| Formula | Space group | Method | Remark | Result |
|---|---|---|---|---|
| PbSiCSn | #156 | GGA-PBE | doubtful | N(E) within ~0.2 eV of E_F 0.306 states/eV per atom |
| Al2PAs | #198 | GGA-PBEsol | - | calculated minimum direct band gap 0.635 eV |